First-principles data

formula; system; functional; remark; number of contacts per unit area between film Hf and electrode Ta atoms [per nm²]; minimum Hf(film)–Ta(electrode) interatomic distance d_min [angstrom]; mean separation of film Hf and electrode Ta atoms in contact across the interface [angstrom]
ferroelectric o-phase (Pca21) HfO2 (001) layer between two grounded Ta-terminated TaN (111) contacts; 8 cation planes thick, rock-salt TaN strained to fit the film, abrupt single-domain model, polarization counted from cubic fluorite, at the interface that the polarization points away from; r2SCAN+rVV10; "not checked against measurements; an electrode reconstructed"; 25.5; 2.92; 3.50